Calculated properties

formula; symmetry; case; theory; result
CaLaRhPt; Amm2, no. 38; -; r2SCAN meta-GGA; "unscreened Drude plasma frequency ħω_p 1.67 eV; smallest principal Drude plasma energy ħω_p 1.20 eV; lowest plasmon energy 10.96 eV; fraction of incident sunlight absorbed by an opaque specimen 45 %; T_lum (film thickness 10 nm) 22 %; width of the hyperbolic region 0.00 eV"
NbPd4Cu2; P1, no. 1; -; r2SCAN meta-GGA; "mean Bader atomic volume of niobium 12.8 Å³; mean Bader atomic volume of palladium 15.9 Å³; mean Bader atomic volume of copper 12.1 Å³"
RbCoBr4; I41/amd, no. 141; -; r²SCAN+U+rVV10; magnetization M 0.0 μ_B/atom
Ba2CuPtO6; P-3m1, no. 164; -; r2SCAN meta-GGA; calculated density 7.27 g cm⁻³
MgMn3TiO8; P1, no. 1; -; HSE06 hybrid DFT; theoretical E_g 2.2 eV
HfTiMo; Amm2, no. 38; -; r2SCAN meta-GGA; "hafnium 5d occupation number per atom 3.0; normalized first moment of the occupied Hf 5d projected density of states about E_F -1.31 eV; titanium 3d occupation number per atom 2.9; normalized first moment of the occupied Ti 3d projected density of states about E_F -1.17 eV; molybdenum 4d occupation number per atom 5.4; normalized first moment of the occupied Mo 4d projected density of states about E_F -1.90 eV"
Ti3Rh5; Cmmm; -; r2SCAN meta-GGA; "imaginary dielectric function ε_2 (interband only) at 0.5 eV 60; imaginary dielectric function ε_2 (interband only) at 0.75 eV 43; imaginary dielectric function ε_2 (interband only) at 1 eV 46; imaginary dielectric function ε_2 (interband only) at 1.25 eV 35; imaginary dielectric function ε_2 (interband only) at 1.5 eV 30; imaginary dielectric function ε_2 (interband only) at 2 eV 29"
C10H8F3NO; P-1, no. 2; -; r²SCAN with spin–orbit coupling; "VB spin splitting 0.00 meV; k-linear spin-splitting coefficient of the valence band 0.00 eV Å; conduction-band spin splitting 0.00 meV; conduction-band spin-splitting coefficient α 0.00 eV Å"
FeNiIrZn; I-4m2, no. 119; 193Ir Mössbauer parameters; r2SCAN meta-GGA; isomer shift (IS) at the Ir site relative to Ir metal 0.21 mm/s
Ca3RhAl3Si2; P-62m; -; r2SCAN meta-GGA; "mean Bader atomic volume of calcium 13.3 Å³; mean Bader atomic volume of rhodium 33.2 Å³; mean Bader atomic volume of aluminum 13.1 Å³; mean Bader atomic volume of silicon 33.0 Å³"
Ti2Cr3Co; R-3m, no. 166; -; r2SCAN meta-GGA; "average Ti Bader charge 1.27 e; average Cr Bader charge -0.41 e; average Co Bader charge -1.30 e"
CuZn4; Cm, no. 8; -; r2SCAN meta-GGA; "3d-projected local density of states at the Fermi level per eV per copper atom 0.060; 3d-projected local density of states at the Fermi level per eV per zinc atom 0.005"
LaMgAgIn; F-43m, no. 216; -; r2SCAN meta-GGA; enthalpy of formation -0.4 eV atom⁻¹
Ca3Pd4P4; Immm, no. 71; -; r2SCAN meta-GGA; "elastic constant C44 45.6 GPa; elastic constant C55 40.4 GPa; elastic constant C66 38.7 GPa"
NdCuIn; P-62m, no. 189; -; r2SCAN meta-GGA; "average Nd Bader charge 1.37 e; average Cu Bader charge -0.90 e; average In Bader charge -0.47 e"
Tc3Se4Cl; P-1, no. 2; -; r²SCAN with spin–orbit coupling; "VB spin splitting 0.00 meV; k-linear spin-splitting coefficient of the valence band 0.00 eV Å; conduction-band spin splitting 0.00 meV; conduction-band spin-splitting coefficient α 0.00 eV Å"